Simulation summary

magnesium- and tantalum-doped TiO₂ anatase (2 Mg and 4 Ta in place of titanium in 12 formula units), most stable configuration found, cell and ions fully relaxed, P-1 symmetry by r2SCAN+rVV10 (remark: not checked against measurements) => mean bond length of Ti 1.952 Å, shortest bond of Ti 1.883 Å, effective coordination number of Ti 5.9, largest displacement of Ti from its ideal site 0.06 Å, mean bond length of Ta 1.970 Å, shortest bond of Ta 1.917 Å
α-PbO2-type TiO2 with 1 Mg for Ti and 1 O vacancy in 8 formula units, lowest arrangement found, stress-free, space group P1 by r2SCAN+rVV10 (remark: not checked against measurements; the α-PbO2-type cell's phonons weren't tested) => mean bond length of Ti 1.920 Å, effective coordination number of Ti 5.2, mean bond length of Mg 1.997 Å, effective coordination number of Mg 4.8